First-principles data

PET-OMat-S (machine-learned potential) gives NiCuIn [F-43m, no. 216] a lowest optical phonon at the zone centre (negative if imaginary) of 135.4 cm⁻¹. SCAN predicts that NaAlO2 [P6_3/mmc, no. 194] (at the lattice parameters of AgAlO2) has a mean electron mass of 0.41 electron masses.